First-principles data

Formula  Symmetry  Case  Theory  Result  observed
Cd5MgSe3Te3  P3m1  -  DFT (PBEsol)  lattice constant a 4.442 Å; lattice constant c 21.76 Å; density 5.388 g/cm³; mean distance to the nearest neighbour 2.695 Å; shortest distance from Se to its first shell of neighbours 2.630 Å; longest distance from Se to its first shell of neighbours 2.682 Å  -
CuRh2Se4  Fd-3m  -  r2SCAN meta-GGA  lattice constant a 10.31 Å; density 7.099 g/cm³; mean distance to the nearest neighbour 2.420 Å; shortest distance from Rh to its first shell of neighbours 2.487 Å; longest distance from Rh to its first shell of neighbours 2.487 Å  a = 10.263 Å (spinel)
HfO6Pb2Zr  P4mm  -1.6% equibiaxial strain in (110)  r2SCAN meta-GGA  lattice constant a 5.819 Å; lattice constant c 4.159 Å; density 9.201 g/cm³; mean distance to the nearest neighbour 2.126 Å; shortest distance from Hf to its first shell of neighbours 1.975 Å; longest distance from Hf to its first shell of neighbours 2.184 Å  -
NbO8Ru3  Cmmm  6 GPa  DFT (PBE)  lattice constant a 6.630 Å; lattice constant b 6.730 Å; lattice constant c 5.748 Å; density 6.786 g/cm³; mean distance to the nearest neighbour 1.953 Å; shortest distance from Ru to its first shell of neighbours 1.873 Å  -